DFT (PBEsol) predicts that monoclinic P21/c HfO₂ with 6.25% cation-site Ba doping and 3.12% of O sites vacant for charge compensation (epitaxially strained to the (001) plane of the polar phase at 0% biaxial strain, in its own lowest-energy orientation, single Hf₃₀Ba₂O₆₂ SQS) (remark: not checked against measurements) has an energy relative to the polar Pca21 film of 9.9 meV per formula unit.